Calculated properties

## fluorinated (-111) facet of m-HfO2 (θ_F = 18.3 nm⁻²), Cl atom (bonded to Mo; one of 2 alike) of intact adsorbed MoO2Cl2, surface coverage 0.76 nm⁻²
PBEsol ΔSCF on r2SCAN+rVV10 geometries results
remark: its lab check passed, but had no case like this; the surface is metastable, as it has a lower form; a bond of the surface opens
Cl 2p3/2 XPS binding energy referred to the vacuum level of the surface before adsorption and calibrated to a single measured peak: 206.06 eV

## Al2O3(0001) (α phase, clean surface), Cl atom (bonded to Ti, and to Al of the surface; Cl-Ti 2.66 Å, Cl-surface Al 2.21 Å; one of 2 alike) of intact adsorbed TiCl4, surface coverage 0.73 nm⁻²
HSE06 ΔSCF on r2SCAN+rVV10 geometries results
remark: its lab check passed, but had no case like this; partly dissociated, with a bond stretched by over 18%
Cl 2p3/2 XPS binding energy referred to the vacuum level of the surface before adsorption and calibrated to a single measured peak: 204.21 eV

## Si(100)-p(2×2) (clean, buckled dimers), Cl atom (bonded to Al, and to Si of the surface; one of 2 alike) of intact adsorbed AlCl3, surface coverage 0.85 nm⁻²
HSE06 ΔSCF on r2SCAN+rVV10 geometries results
remark: its lab check passed, but had no case like this
Cl 2p3/2 XPS binding energy referred to the vacuum level of the surface before adsorption and calibrated to a single measured peak: 204.82 eV

## α-cristobalite SiO2(101) surface with 4.9 single silanol groups per nm², Cl atom (bonded to Ta; Cl-Ta 2.25 Å) of intact adsorbed TaCl5, surface coverage 0.61 nm⁻²
HSE06 ΔSCF on r2SCAN+rVV10 geometries results
remark: its lab check passed, but had no case like this
Cl 2p3/2 XPS binding energy referred to the vacuum level of the surface before adsorption and calibrated to a single measured peak: 205.37 eV